Calculated properties

DFT-LDA gives 4H-stannic sulfide [P6$_{3}$mc, hexagonal] a V/N of 21.6 Å³/atom. B3PW91 predicts that orthorhombic B$_{4}$PAsSb$_{2}$ [Pmm2, orthorhombic] has a calculated electronic band gap of 1.40 eV. PET-MAD-S 1.6+D3(BJ) (machine-learned potential) gives rhombohedral ordered AlP$_{0.5}$As$_{0.5}$ [R3m, rhombohedral] a lowest zone-center optical phonon frequency (negative if imaginary) of 89.91 cm-1. PET-OMAD-S (machine-learned potential) gives tetragonal NbPd$_{2}$Al$_{3}$ [P4/mmm, tetragonal] a bulk modulus B$_{0}$ of 151 GPa. LAK gives hexagonal ordered Ba$_{0.5}$Sr$_{0.5}$Mg$_{2}$Ag$_{3}$ [P6/mmm, hexagonal] a mean density of states in a window of roughly ±0.4 eV centred on E$_{F}$ of 0.435 states/eV per atom. DFT-LDA predicts that orthorhombic Cs$_{2}$TlCl$_{3}$ [Immm, orthorhombic] has a lowest zone-center optical phonon frequency (negative if imaginary) of -43.66 cm-1. rVV10 gives trigonal ZrPtSe$_{3}$Te [P3m1, trigonal] a mean density of states in a window of roughly ±0.2 eV centred on E$_{F}$ of 0.221 states/eV per atom, a Voigt–Reuss–Hill shear modulus of 23.01 GPa, a modulus of elasticity (Hill average) of 57.74 GPa, a C$_{11}$ of 111.8 GPa, a C$_{12}$ of 32.76 GPa and a C$_{13}$ of 18.75 GPa. r²SCAN predicts that monoclinic Pb$_{6}$Se$_{5}$Te [C2/m, monoclinic] has a formation energy from the elements of -0.64 eV atom⁻¹.